Simulation summary

Task: estimate the PBEsol result for the band of the bend of OH bonded to Ga (mixed with the bend of OH bonded to Ga and Hf; the lower in wavenumber of 2 such; one mode per cell) at the reacting site after the step O-HfCl3* + H2O → O-HfCl2(OH)* + HCl (earlier: HfCl4 binds at O-H and loses Cl as HCl) on InGaZnO4 (amorphous, surface OH: 6.9 nm⁻²) (1.2 nm² cell) (remark: such values missed their lab check in r2SCAN+rVV10; one small patch, and a learned potential made the glass; other bonds also changed, which the equation doesn't show; the product may have lower forms).
Answer: harmonic frequency 823 cm⁻¹

Task: estimate the RPBE at r2SCAN's lattice result for Mg on Si's site next to interstitial F in 4H-SiC (space group P63mc) (4H polytype, charge 0, Cs symmetry, local vibrational mode: the 2nd highest of 6, mainly a stretch of C-F) (remark: may lie within the host's longitudinal optical band).
Answer: harmonic vibrational frequency 954 cm⁻¹

Q: What does r2SCAN+rVV10 give for a loss peak (mostly the Si-H stretch of SiH bonded to three Si) in the infrared difference spectrum (after less before, reacting groups only, field normal to the surface, 20 cm-1 line width) of the step Br* + H* → HBr(g) (at two bonded surface atoms (Ge-Br and Ge-H)) on otherwise H-covered Si(110) (1.3 nm² cell) (remark: the product may have lower forms)?
A: The harmonic frequency is 2181 cm⁻¹.

Q: What does r²SCAN give for Sb on Si's site next to interstitial O in zinc-blende SiGe (space group F-43m) (an ordered alloy, charge -1, Cs symmetry, local vibrational mode: the 6th highest of 8, mostly of atoms other than the defect's O)?
A: The harmonic vibrational frequency is 423 cm⁻¹.

Task: estimate the PBEsol result for the band of the antisymmetric N-C stretch of CH3 bonded to N (mixed with the rock of CH3 bonded to N; the 2nd highest in wavenumber of 3 such; one mode per cell) at the reacting site after the step Ti(NMe2)4 → Ti(NMe2)3* + NMe2* on bare Ru(0001) (1.0 nm² cell) (remark: such values missed their lab check in r2SCAN+rVV10; the product may have lower forms).
Answer: harmonic frequency 1126 cm⁻¹

Q: What does PBEsol give for the band of the symmetric C-H stretch of CH3 bonded to C (mixed with the antisymmetric C-H stretch of CH2 bonded to C and N; one mode per cell) at the reacting site after the step (O)2Hf(NEtMe)2* + H2O → (O)2Hf(NEtMe)(OH)* + HNEtMe (earlier: Hf(NEtMe)4 binds at O-H and loses NEtMe as HNEtMe, then the grafted group loses NEtMe as HNEtMe to another O-H) on amorphous SiO2 with 4.1 OH per nm² (1.5 nm² cell) (remark: such values missed their lab check in r2SCAN+rVV10; one small patch, and a learned potential made the glass; the product may have lower forms)?
A: The harmonic frequency is 2951 cm⁻¹.

Task: estimate the PBEsol at r2SCAN's lattice result for N on O's site next to interstitial H in cubic Y2O3 (space group Ia-3) (charge 0, C1 symmetry, local vibrational mode: the 3rd highest of 3, a bend or wag of H across its bond to N).
Answer: harmonic vibrational frequency 700 cm⁻¹

Q: What does PBEsol at r2SCAN's lattice give for P on In's site in zinc-blende InP (space group F-43m) (charge 0, C3v symmetry, local vibrational mode: the 2nd highest of 6, mostly of atoms other than the defect's P, 2-fold degenerate, in a phonon gap) (remark: its lab check passed, but had no case like this)?
A: The ω_harm (64-site cell, 1 k-point) is 276 cm⁻¹.

Q: What does rev-vdW-DF2 give for the band of the O-H stretch of hydrogen-bonded OH bonded to two Hf (the higher in wavenumber of 2 such; one mode per cell) at the reacting site after the step O-H* + O-HfCl3* → (O)2HfCl2* + HCl (earlier: HfCl4 binds at O-H and loses Cl as HCl) on HfO2 (amorphous, surface OH: 6.7 nm⁻²) (1.2 nm² cell) (remark: such values missed their lab check in r2SCAN+rVV10; one small patch, and a learned potential made the glass; the product may have lower forms)?
A: The harmonic frequency is 3501 cm⁻¹.

Task: estimate the RPBE result for the C_{S}-V_{S} associate in 2H-MoS2 (space group P6_3/mmc) (2H polytype, at the measured lattice, charge 0, C3v symmetry, local vibrational mode: the 2nd highest of 2).
Answer: harmonic vibrational frequency 538 cm⁻¹

Q: What does RPBE give for Si on Ge's site next to interstitial Li in diamond-cubic Ge (space group Fd-3m) (at the measured lattice, charge +1, C2v symmetry, local vibrational mode: the 3rd highest of 6)?
A: The ω_harm (64-site cell, 1 k-point) is 376 cm⁻¹.

Q: What does rev-vdW-DF2 give for the band of the antisymmetric C-H stretch of CH3 bonded to Si (6 modes per cell) at the reacting site after the step SiMe3(NMe2) → SiMe3* + NMe2* on adsorbate-free Au(111) (1.2 nm² cell) (remark: such values missed their lab check in r2SCAN+rVV10; the real surface's full reconstruction is left out; the product may have lower forms)?
A: The harmonic band position averaged over modes with intensities as weights is 2997 cm⁻¹.

Q: What does PBEsol give for the band of the bend of IrH bonded to 9 Ir (the lower in wavenumber of 2 such; one mode per cell) at the reacting site after the step Pt(MeCp)Me3 → C9H15Pt* + H* (Pt(MeCp)Me3 dissociates at a C-H bond of the ring's methyl) on adsorbate-free Ir(111) (1.0 nm² cell) (remark: such values missed their lab check in r2SCAN+rVV10; the product may have lower forms)?
A: The harmonic frequency is 374 cm⁻¹.

Q: What does r2SCAN+rVV10 give for the band of the skeletal bend at Si bonded to C, N and two O (mixed with the skeletal bend at C bonded to two C and Si; skeletal bend at CH bonded to two C; the 2nd highest in wavenumber of 3 such; one mode per cell) at the reacting site after the step N-H* + SiPh(OMe)3 → N-SiPh(OMe)2* + MeOH on β-Si3N4(0001) with 6.0 NH2/nm² and 6.0 NH/nm² (1.5 nm² cell) (remark: such values missed their lab check in r2SCAN+rVV10; the product may have lower forms; less sure, as it couples to atoms that were held)?
A: The harmonic frequency is 496 cm⁻¹.

Task: estimate the rev-vdW-DF2 result for the band of the bend of OH bonded to two Al (mixed with the bend of OH bonded to two Al and Hf; the highest in wavenumber of 3 such; one mode per cell) at the reacting site before the step O-H* + (O)2HfCl2* → (O)3HfCl* + HCl (earlier: HfCl4 binds at O-H and loses Cl as HCl, then the grafted group loses Cl as HCl to another O-H) on hydroxylated α-Al2O3(0001), with 15.3 bridging OH per nm² (1.4 nm² cell) (remark: such values missed their lab check in r2SCAN+rVV10).
Answer: harmonic frequency 1033 cm⁻¹

Task: estimate the r2SCAN+rVV10 result for the band of the O-H stretch of weakly hydrogen-bonded OH bonded to Ga (one mode per cell) at the reacting site after the step H2O(g) → OH* + H* (at two bonded surface atoms (bare Ga and bare N)) on clean (10-10) surface of GaN (1.3 nm² cell) (remark: the product may have lower forms).
Answer: harmonic frequency 3751 cm⁻¹ and harmonic wavenumber ν̃ of the deuterated analogue (D instead of H) 2731 cm⁻¹

Q: What does RPBE at r2SCAN's lattice give for N on O's site next to interstitial H in rutile GeO2 (space group P42/mnm) (charge 0, Cs symmetry, local vibrational mode: the 3rd highest of 3, a bend or wag of H across its bond to N)?
A: The harmonic vibrational frequency is 1049 cm⁻¹.

Task: estimate the RPBE at r2SCAN's lattice result for interstitial H in ZnTe (space group F-43m) (charge +1, C3v symmetry, local vibrational mode: the highest of 2, mainly a stretch of Te-H).
Answer: ω_harm (64-site cell, 1 k-point) 1891 cm⁻¹

Task: estimate the PBEsol result for the band of the less bonded S-H stretch of hydrogen-bonded SH2 bonded to Zn (one mode per cell) on (110) face of zinc-blende ZnS covered with one H2S per outermost zinc atom, with one in three molecules dissociated into SH and H (1.2 nm² cell).
Answer: harmonic frequency 2221 cm⁻¹

Task: estimate the r²SCAN result for the N_{O}-Si_{Hf} associate in ordered Hf0.5Zr0.5O2 (space group Pc) (polar orthorhombic phase, Hf and Zr in alternate (001) planes, charge +3, at a 3-fold site of O, C1 symmetry, local vibrational mode: the highest of 2) (remark: its lab check passed, but had no case like this).
Answer: harmonic vibrational frequency 964 cm⁻¹, harmonic frequency ω with nitrogen-15 substituted for the defect's nitrogen-14 atom 944 cm⁻¹ and wavenumber ν̃ in the harmonic approximation (Si-30 replacing Si-28 on the defect's Si site) 962 cm⁻¹

Q: What does rev-vdW-DF2 give for the band of the antisymmetric P-H stretch of PH2 bonded to Si (one mode per cell) at the reacting site after the step PH3(g) → PH2* + H* (at the two atoms of one dimer (bare Si and bare Si)) on clean Si0.75Ge0.25(001)-2×1 (2.4 nm² cell) (remark: the product may have lower forms)?
A: The harmonic frequency is 2268 cm⁻¹.

Q: What does PBEsol give for the band of the bend of SiH bonded to two Ge and Si (4 modes per cell) at the reacting site before the step H* + H* → H2(g) (at the two atoms of one dimer (Si-H and Si-H)) on otherwise clean Si0.25Ge0.75(001)-2×1 (2.5 nm² cell)?
A: The harmonic band position averaged over modes with intensities as weights is 578 cm⁻¹.

Q: What does PBEsol at r2SCAN's lattice give for the N_{O}-V_{O} associate in wurtzite ZnO (charge +2, Cs symmetry, local vibrational mode: the only one) (remark: its lab check passed, but had no case like this)?
A: The harmonic vibrational frequency is 660 cm⁻¹.

Q: What does RPBE give for the Mo_{W}-H_{i} associate in 2H-WS2 (space group P6_3/mmc) (2H polytype, at the measured lattice, charge -1, Cs symmetry, local vibrational mode: the 3rd highest of 4, a bend or wag of H across its bond to S)?
A: The harmonic vibrational frequency is 691 cm⁻¹.